Computed values

Formula & Symmetry & System & Method & Remark & Result \\
\hline
Ir2NiPdSi4 & Pm, No. 6 & +4.5% shear strain between [100] and [010] & rev-vdW-DF2 & - & DOS near E_F (about ±0.2 eV) 0.270 states/eV per atom \\
TiVFe2 & P4/mmm & +2% biaxial strain in the (001) plane & GGA-PBEsol & - & DOS near E_F (about ±0.2 eV) 0.954 states/eV per atom; mean carrier speed at the Fermi energy 2.507 10⁵ m/s; spin polarization near the Fermi level 57.70 %; maximum local spin moment 0.558 μB; ⟨σ_∥⟩ (tension positive) 6.415 GPa \\
Al2ClP & R-3m, No. 166 & on the lattice of In2PCl & DFT-LDA & - & DOS near E_F (about ±0.2 eV) 0.328 states/eV per atom \\
RuSi2 & Fm-3m & on the lattice of CoSi2 & WC & - & DOS near E_F (about ±0.2 eV) 0.592 states/eV per atom; mean carrier speed at the Fermi energy 6.441 10⁵ m/s \\
FTi & P42/mmc, No. 131 & at 10 GPa & DFT-LDA & - & DOS near E_F (about ±0.2 eV) 0.984 states/eV per atom; mean carrier speed at the Fermi energy 2.773 10⁵ m/s \\
B4Fe3Pt & Pm, No. 6 & - & GGA-PBEsol & doubtful: the average over energy may be far from the value at the Fermi level itself, and can even change the other way & DOS near E_F (about ±0.2 eV) 0.647 states/eV per atom \\
MoSSe3V & P3m1, No. 156 & +2% biaxial strain in the (0001) plane, other dimensions held & r²SCAN+rVV10 & - & DOS near E_F (about ±0.2 eV) 0.139 states/eV per atom; spin polarization near the Fermi level 21.12 %; maximum local spin moment 1.139 μB \\
N3Ta5W & Cm, No. 8 & -2% biaxial strain in the (100) plane & r²SCAN & - & DOS near E_F (about ±0.2 eV) 0.400 states/eV per atom; ΔE vs. the undeformed cell 19.32 meV per atom; ⟨σ_∥⟩ (tension positive) -12.14 GPa \\